BEEF-vdW predicts that TiBeSi in P63/mmc (compare: structure) has a BEEF-vdW formation energy of -0.527 eV atom⁻¹, a standard deviation σ_BEEF of the formation energy E_f of 0.108 eV atom⁻¹, a standard deviation σ of ΔE vs. the lower-energy crystal structure in the trial report of 35 meV per atom and an ensemble probability of being more stable than the lower-energy structure reported in its trial of 16 %.